{"compound": "tetragonal ordered BeGe0.5Si0.5P2", "space_group": "I-4", "system": "S_P center", "method": "a hydrogen-like model (on r2SCAN's band mass)", "remark": "a hydrogen-like estimate", "donor ionisation energy (EC − ED) [eV]": 0.04, "deepest defect transition level, from the nearer of the VBM and CBM [eV]": 0.04}
{"compound": "olivine-type Mg2GeSe4", "system": "Li_Mg center", "method": "r2SCAN, against HSE06's band edges", "donor ionisation energy (EC − ED) [eV]": 1.91, "energy of the defect's acceptor level (E_VBM = 0) [eV]": 0.56, "deepest defect transition level, from the nearer of the VBM and CBM [eV]": 0.56}